Calculated properties

Q: What does DFT-PBEsol give for the (110) face of Ir4Ni5 [I4/mmm] (16.5-Å-thick slab)?
A: The work function is 5.3 eV.

Q: What does mBEEF give for a (11-20) thin film of SrAu2AgAl2 (thickness ≈ 9 Å)?
A: The work function is 4.2 eV.

Q: What does DFT (LDA) give for the (100) surface of Sn2HgBi2 [P-1] (8.8 Å film)?
A: The work function is 4.5 eV.

Q: What does DFT (LDA) give for substitutional sulfur on the selenium site (site 1 of 8) in a sheet of ordered Hf0.6Ti0.4Se1.6Te0.4 (substitution level 1/16)?
A: The work function is 5.4 eV.

Q: What does hybrid DFT (HSE06) give for the (100) face of TaNb6Ru7 [C2/m] (9.2-Å-thick slab)?
A: The work function is 4.1 eV.

Q: What does HISS give for a (100) thin film of TiPd2Sn (approximately 8 Å in thickness, {110}-oriented in the parent tetragonal frame, platinum in place of the outermost palladium)?
A: The work function is 4.4 eV.

Q: What does DFT-PBEsol give for the (10-10) face of Hf3PdNi2Al3 [P-62m] (6.0-Å-thick slab)?
A: The work function is 4.1 eV.

Q: What does DFT (r2SCAN) give for the (010) face of ZrMoSi [Pnma] (7.0-Å-thick slab)?
A: The work function is 3.9 eV.

Task: estimate the DFT-PBEsol result for the (100) surface of MgAg8In2 [C2/m] (14.3 Å film).
Answer: work function 4.2 eV

Task: estimate the DFT (LDA) result for the (100) face of Y2AuSi2 [P4/mbm] (13.6-Å-thick slab).
Answer: work function 2.9 eV

Task: estimate the AM05 result for the (110) face of L21 HfNi2Ga (6.4-Å-thick slab).
Answer: work function 3.7 eV

Task: estimate the WC result for the (110) face of V8Ru [I4/mmm] (12.6-Å-thick slab).
Answer: work function 4.4 eV

Task: estimate the DFT-PBEsol result for a (11-20) film of Y2AsSb (about 8 Å thick (on the ordered crystal's own axes), with La for the outermost Y) (remark: doubtful).
Answer: work function 3.1 eV

Task: estimate the hybrid DFT (HSE06) result for the (100) face of FeRhNi2 [I4/mmm] (7.1-Å-thick slab).
Answer: work function 4.4 eV

Task: estimate the DFT (r2SCAN) result for the (110) face of NbV4Fe5 [P4/mmm] (5.9-Å-thick slab) (remark: doubtful).
Answer: work function 4.5 eV

Task: estimate the DFT-PBEsol result for a (001) film of Ti2As (about 14 Å thick, with Zr for the outermost Ti).
Answer: work function 3.4 eV

Task: estimate the r2SCAN+D3(BJ)-ATM result for the (110) surface of Sr4RhAg [C2/c] (14.3 Å film).
Answer: work function 2.8 eV

Q: What does hybrid DFT (HSE06) give for the (11-20) face of CrTi2ZrN4 [R3m] (6.1-Å-thick slab) (remark: doubtful: this k-mesh is coarse for a metal)?
A: The work function is 3.1 eV.

Q: What does r2SCAN+rVV10 give for the (001) face of MnFeB3 [Cmcm] (8.8-Å-thick slab)?
A: The work function is 5.2 eV.

Task: estimate the DFT (r2SCAN) result for the (110) face of WIr2Al [P4/mmm] (6.0-Å-thick slab).
Answer: work function 4.9 eV

Q: What does vdW-DF3-opt2 give for the (100) surface of TiMoAl2 [Imm2] (12.2 Å film)?
A: The work function is 4.3 eV.

Task: estimate the DFT-PBEsol result for the (100) surface of YZrBi [I4/mmm] (8.5 Å film).
Answer: work function 3.7 eV

Task: estimate the DFT-PBEsol result for the (110) surface of ScBiSe [P4/nmm] (8.1 Å film).
Answer: work function 3.8 eV

Task: estimate the r2SCAN+SOC result for the (100) surface of Au3In4Sn2 [I-4m2] (9.3 Å film).
Answer: work function 4.4 eV